Simulation summary

According to GW (G0W0@HSE06), PtSi2O4 (P21/c) has a threshold energy for strong absorption (10 per micrometer) of 4.566 eV, a reflectivity at 589 nm of 14.22 %, an index of refraction n for 589 nm light of 2.211, an optical extinction coefficient at a wavelength of 589 nm of 0.000, an index of refraction n for 193 nm light of 2.474 and an optical extinction coefficient at a wavelength of 193 nm of 0.569.
At the GW (G0W0@r2SCAN) level, Ca2ZrTiO6 (P4/mmm) shows a threshold energy for strong absorption (10 per micrometer) of 5.035 eV, a reflectivity at 589 nm of 12.29 %, an index of refraction n for 589 nm light of 2.079, an optical extinction coefficient at a wavelength of 589 nm of 0.000, an index of refraction n for 193 nm light of 2.091 and an optical extinction coefficient at a wavelength of 193 nm of 1.051.
According to GGA-PBEsol, zinc oxide (P3m1, #156) has a threshold energy for strong absorption (10 per micrometer) of 2.531 eV, a reflectivity at 589 nm of 13.98 %, an index of refraction n for 589 nm light of 2.096, an optical extinction coefficient at a wavelength of 589 nm of 0.400, an index of refraction n for 193 nm light of 2.065 and an optical extinction coefficient at a wavelength of 193 nm of 0.618. In experiments on ZnO (wurtzite, P63mc), the refractive index is 2 (300 K).
At the r²SCAN level, cubic perovskite KYbF3 (Pm-3m) shows a threshold energy for strong absorption (10 per micrometer) of 8.524 eV, a reflectivity at 589 nm of 3.246 %, an index of refraction n for 589 nm light of 1.440, an optical extinction coefficient at a wavelength of 589 nm of 0.000, an index of refraction n for 193 nm light of 1.531 and an optical extinction coefficient at a wavelength of 193 nm of 0.000.
According to GGA-PBEsol, ordered Mg₀.₂₅Cd₀.₅Hg₀.₂₅S (I4̄2m, #121) (uniaxial strain ε = +1.6% along [100]) has a threshold energy for strong absorption (10 per micrometer) of 2.609 eV, a reflectivity at 589 nm of 22.37 %, an index of refraction n for 589 nm light of 2.761, an optical extinction coefficient at a wavelength of 589 nm of 0.288, an index of refraction n for 193 nm light of 2.105 and an optical extinction coefficient at a wavelength of 193 nm of 1.510.
At the DD-PBE0 level, cubic zinc peroxide shows a threshold energy for strong absorption (10 per micrometer) of 5.336 eV, a reflectivity at 589 nm of 8.380 %, an index of refraction n for 589 nm light of 1.815, an optical extinction coefficient at a wavelength of 589 nm of 0.000, an index of refraction n for 193 nm light of 1.999 and an optical extinction coefficient at a wavelength of 193 nm of 0.272.
According to HSE, NiAs-type barium oxide (P6₃/mmc, #194) (same cell size and shape as RaO) has a threshold energy for strong absorption (10 per micrometer) of 4.784 eV, a reflectivity at 589 nm of 11.15 %, an index of refraction n for 589 nm light of 2.003, an optical extinction coefficient at a wavelength of 589 nm of 0.000, an index of refraction n for 193 nm light of 2.119 and an optical extinction coefficient at a wavelength of 193 nm of 0.596. When unstrained BaO (rock-salt, Fm-3m) is measured, the refractive index is 1.98 (at 589 nm).
At the HSE06+D3(BJ) level, montroydite (HgO) (Pnma) (-0.8% uniaxial strain along [010]) shows a threshold energy for strong absorption (10 per micrometer) of 3.527 eV, a reflectivity at 589 nm of 17.78 %, an index of refraction n for 589 nm light of 2.458, an optical extinction coefficient at a wavelength of 589 nm of 0.000, an index of refraction n for 193 nm light of 2.180 and an optical extinction coefficient at a wavelength of 193 nm of 1.315. Experimentally, unstrained HgO (yellow, Pnma) has a refractive index of 2.37.
At the GW (G0W0@PBEsol) level, Ag1 Al2 Li1 Se8 Sn2 (Imm2, #44) (uniaxial strain ε = +1.5% along [001]) shows a threshold energy for strong absorption (10 per micrometer) of 2.695 eV, a reflectivity at 589 nm of 24.55 %, an index of refraction n for 589 nm light of 2.917, an optical extinction coefficient at a wavelength of 589 nm of 0.351, an index of refraction n for 193 nm light of 2.092 and an optical extinction coefficient at a wavelength of 193 nm of 2.297.
According to r²SCAN, C1 Mg1 Zn1 (P4₂22, #93) has a threshold energy for strong absorption (10 per micrometer) of 2.192 eV, a reflectivity at 589 nm of 31.08 %, an index of refraction n for 589 nm light of 3.462, an optical extinction coefficient at a wavelength of 589 nm of 0.428, an index of refraction n for 193 nm light of 2.254 and an optical extinction coefficient at a wavelength of 193 nm of 2.400.
According to HSE, O1 Si1 Y1 (R3̄m, #166) has a threshold energy for strong absorption (10 per micrometer) of 2.314 eV, a reflectivity at 589 nm of 31.97 %, an index of refraction n for 589 nm light of 3.595, an optical extinction coefficient at a wavelength of 589 nm of 0.158, an index of refraction n for 193 nm light of 1.472 and an optical extinction coefficient at a wavelength of 193 nm of 1.593.
According to HLE16, Br1 Cs1 I6 (R3̄m, #166) has a threshold energy for strong absorption (10 per micrometer) of 1.550 eV, a reflectivity at 589 nm of 29.92 %, an index of refraction n for 589 nm light of 3.293, an index of refraction n for 193 nm light of 1.531 and an optical extinction coefficient at a wavelength of 193 nm of 0.000.
According to HSE06+D3, SiH4 (C2/c) (at 4 GPa) has a threshold energy for strong absorption (10 per micrometer) of 7.412 eV, a reflectivity at 589 nm of 7.658 %, an index of refraction n for 589 nm light of 1.765, an optical extinction coefficient at a wavelength of 589 nm of 0.000, an index of refraction n for 193 nm light of 2.192 and an optical extinction coefficient at a wavelength of 193 nm of 0.000.
At the PBE0 level, Al5 As5 In1 Sb1 (P3m1, #156) (pressure: 4 GPa) shows a threshold energy for strong absorption (10 per micrometer) of 3.811 eV, a reflectivity at 589 nm of 24.89 %, an index of refraction n for 589 nm light of 2.991, an optical extinction coefficient at a wavelength of 589 nm of 0.001, an index of refraction n for 193 nm light of 2.212 and an optical extinction coefficient at a wavelength of 193 nm of 2.993.
At the r²SCAN level, cesium hexachlororhenate (Fm3̄m, #225) shows a threshold energy for strong absorption (10 per micrometer) of 3.587 eV, a reflectivity at 589 nm of 10.30 %, an index of refraction n for 589 nm light of 1.945, an optical extinction coefficient at a wavelength of 589 nm of 0.000, an index of refraction n for 193 nm light of 1.993 and an optical extinction coefficient at a wavelength of 193 nm of 0.284.
According to MN12-SX, Al2SeSCl2 (Pm) (-2.4% uniaxial strain along [010]) has a threshold energy for strong absorption (10 per micrometer) of 5.620 eV, a reflectivity at 589 nm of 11.25 %, an index of refraction n for 589 nm light of 2.009, an optical extinction coefficient at a wavelength of 589 nm of 0.000, an index of refraction n for 193 nm light of 3.067 and an optical extinction coefficient at a wavelength of 193 nm of 0.609.
At the r2SCAN+D3(BJ) level, Cl5 Li2 Tl1 (I4mm, #107) shows a threshold energy for strong absorption (10 per micrometer) of 3.486 eV, a reflectivity at 589 nm of 5.822 %, an index of refraction n for 589 nm light of 1.636, an optical extinction coefficient at a wavelength of 589 nm of 0.000, an index of refraction n for 193 nm light of 1.430 and an optical extinction coefficient at a wavelength of 193 nm of 0.002.
At the r²SCAN level, In2Al6Sb5As3 (P3m1) (-1.5% biaxial strain in the (0001) plane, other dimensions held) shows a threshold energy for strong absorption (10 per micrometer) of 2.566 eV, a reflectivity at 589 nm of 33.30 %, an index of refraction n for 589 nm light of 3.720, an optical extinction coefficient at a wavelength of 589 nm of 0.177, an index of refraction n for 193 nm light of 1.101 and an optical extinction coefficient at a wavelength of 193 nm of 2.420.
According to r²SCAN, boron nitride (F4̄3m, #216) (under +3.6% shear between [110] and [001]) has a threshold energy for strong absorption (10 per micrometer) of 9.316 eV, a reflectivity at 589 nm of 12.77 %, an index of refraction n for 589 nm light of 2.112, an optical extinction coefficient at a wavelength of 589 nm of 0.000, an index of refraction n for 193 nm light of 2.340 and an optical extinction coefficient at a wavelength of 193 nm of 0.000. When unstrained BN (zincblende, F-43m) is measured, the refractive index is 2.117 (visible range).
At the GGA-PBEsol level, Co2 Cr1 Ga1 O6 (R3, #146) shows a threshold energy for strong absorption (10 per micrometer) of 0.672 eV, a reflectivity at 589 nm of 40.84 %, an index of refraction n for 589 nm light of 2.115, an optical extinction coefficient at a wavelength of 589 nm of 2.144, an index of refraction n for 193 nm light of 1.802 and an optical extinction coefficient at a wavelength of 193 nm of 1.408.
According to PBE0-1/3, Li4ZrS4 (I-42m) has a threshold energy for strong absorption (10 per micrometer) of 5.802 eV, a reflectivity at 589 nm of 10.52 %, an index of refraction n for 589 nm light of 1.960, an optical extinction coefficient at a wavelength of 589 nm of 0.000, an index of refraction n for 193 nm light of 2.317 and an optical extinction coefficient at a wavelength of 193 nm of 1.197.
At the GGA-PBEsol level, Mg1 Pb5 Se6 (R32, #155) shows a threshold energy for strong absorption (10 per micrometer) of 1.538 eV, a reflectivity at 589 nm of 41.11 %, an index of refraction n for 589 nm light of 4.310, an optical extinction coefficient at a wavelength of 589 nm of 1.038, an index of refraction n for 193 nm light of 1.032 and an optical extinction coefficient at a wavelength of 193 nm of 1.585.
At the r²SCAN level, KCrOsO6 (P312) shows a threshold energy for strong absorption (10 per micrometer) of 0.659 eV, a reflectivity at 589 nm of 18.30 %, an index of refraction n for 589 nm light of 2.457, an optical extinction coefficient at a wavelength of 589 nm of 0.280, an index of refraction n for 193 nm light of 1.537 and an optical extinction coefficient at a wavelength of 193 nm of 0.932.
At the DD-r2SCANH level, chalcopyrite cadmium germanium phosphide ((110)-plane biaxial strain: +1.6%) shows a threshold energy for strong absorption (10 per micrometer) of 2.345 eV, a reflectivity at 589 nm of 35.05 %, an index of refraction n for 589 nm light of 3.888, an optical extinction coefficient at a wavelength of 589 nm of 0.230, an index of refraction n for 193 nm light of 1.808 and an optical extinction coefficient at a wavelength of 193 nm of 2.584. Experimentally, unstrained CdGeP2 (chalcopyrite, I-42d) has a refractive index of 3.15 (at 10600 nm).
According to rev-vdW-DF2, Hf1 Pt1 S8 Sn2 (P3m1, #156) (under biaxial strain of +3.6% in the (0001) plane, other dimensions fixed) has a threshold energy for strong absorption (10 per micrometer) of 1.609 eV, a reflectivity at 589 nm of 36.56 %, an index of refraction n for 589 nm light of 3.773, an optical extinction coefficient at a wavelength of 589 nm of 1.004, an index of refraction n for 193 nm light of 2.375 and an optical extinction coefficient at a wavelength of 193 nm of 2.080.
According to HSE, cubic inverse perovskite Ca₃GeO (pressure: 4 GPa) has a threshold energy for strong absorption (10 per micrometer) of 1.450 eV, a reflectivity at 589 nm of 31.55 %, an index of refraction n for 589 nm light of 3.205, an optical extinction coefficient at a wavelength of 589 nm of 1.022 and an index of refraction n for 193 nm light of 0.975.
According to RS-DDH, Al1 As1 S1 Si1 (P3m1, #156) has a threshold energy for strong absorption (10 per micrometer) of 3.256 eV, a reflectivity at 589 nm of 23.95 %, an index of refraction n for 589 nm light of 2.917, an optical extinction coefficient at a wavelength of 589 nm of 0.000, an index of refraction n for 193 nm light of 2.244 and an optical extinction coefficient at a wavelength of 193 nm of 1.998.
At the HSE level, Al1 Ca2 O6 Ta1 (Fm3̄m, #225) shows a threshold energy for strong absorption (10 per micrometer) of 6.078 eV, a reflectivity at 589 nm of 10.48 %, an index of refraction n for 589 nm light of 1.958, an optical extinction coefficient at a wavelength of 589 nm of 0.000, an index of refraction n for 193 nm light of 2.929 and an optical extinction coefficient at a wavelength of 193 nm of 0.386.
At the r²SCAN level, Ag1 Al1 Ba1 F6 (P312, #149) (pressure: 6 GPa) shows a threshold energy for strong absorption (10 per micrometer) of 6.997 eV, a reflectivity at 589 nm of 4.197 %, an index of refraction n for 589 nm light of 1.515, an optical extinction coefficient at a wavelength of 589 nm of 0.000, an index of refraction n for 193 nm light of 1.686 and an optical extinction coefficient at a wavelength of 193 nm of 0.046.
According to HSE, silica (P6₃22, #182) (-2.4% [112̄0] uniaxial strain, lateral dimensions fixed) has a threshold energy for strong absorption (10 per micrometer) of 9.668 eV, a reflectivity at 589 nm of 2.902 %, an index of refraction n for 589 nm light of 1.411, an optical extinction coefficient at a wavelength of 589 nm of 0.000, an index of refraction n for 193 nm light of 1.485 and an optical extinction coefficient at a wavelength of 193 nm of 0.000. In experiments on unstrained SiO2 (amorphous), the refractive index is 1.458 (visible).
At the B3PW91 level, Cu2 F8 Mg1 (I422, #97) shows a threshold energy for strong absorption (10 per micrometer) of 4.053 eV, a reflectivity at 589 nm of 7.652 %, an index of refraction n for 589 nm light of 1.765, an optical extinction coefficient at a wavelength of 589 nm of 0.000, an index of refraction n for 193 nm light of 2.186 and an optical extinction coefficient at a wavelength of 193 nm of 1.352.
According to TPSS, vanadyl phosphate (P4/nmm, #129) has a threshold energy for strong absorption (10 per micrometer) of 2.264 eV, a reflectivity at 589 nm of 20.25 %, an index of refraction n for 589 nm light of 2.594, an optical extinction coefficient at a wavelength of 589 nm of 0.307, an index of refraction n for 193 nm light of 1.648 and an optical extinction coefficient at a wavelength of 193 nm of 1.365.